DFT results

Within GGA-PBEsol, trigonal Cs₃Cd₂PbF₉ (P3̄m1) is found to have a calculated E_g of 3.1 eV.

the (110) NaCl-type NaBr surface (slab thickness = 4.2 Å) was studied in GGA-PBEsol, where its E_vac − E_VBM equals 6.2 eV.

Within rev-vdW-DF2, Fe_Mg in rhombohedral MgIn₂Se₄ (R3̄m) (1 of 4 replaced) is found to have a lattice parameter along the a axis of 4.077 Å, a unit-cell edge length c of 39.91 Å, a mean distance between the dopant and its 6 nearest neighbours of 2.619 Å and a per-atom volume change ΔV/V_0 of -0.926 %.

Within GGA-PBE, the (110) cubic MnCoAlSi surface (F4̄3m) (slab thickness = 4.0 Å) (remark: doubtful: it includes the strain energy of another functional's geometry) is found to have a surface energy of 2.0 J m-2.

Within GGA-PBE, O_N (site 2 of 2) in β-Si₃N₄ (12.5% O doping) is found to have a calculated largest spacing between adjacent energy levels near the Fermi level of 3.714 eV and a calculated energy gap between occupied and unoccupied states of 0.000 eV. Experiment gives undoped Si3N4 (amorphous) a band gap of 5.0 eV (298 K).

The (010) surface of AlH3 (Pnnm) (7.4 Å film) was studied in GGA-PBE, where its surface energy equals 0.3 J m-2.

monoclinic Pd₂GeSi (Cm) was studied in DFT-LDA, where its ΔH_f equals -0.6 eV atom⁻¹.

the (110) tetragonal HfTiO₄ surface (I4₁md) (slab thickness = 4.7 Å) was studied in PBEsol+U, where its electron affinity (EA) equals 3.8 eV.